formula	symmetry	case	theory	formation energy with the Fermi level at midgap [eV]
rock-salt yttrium nitride	Fm-3m, no. 225	phosphorus replacing nitrogen, under the most favorable growth conditions for the defect	r²SCAN with HSE06 band edges	2.20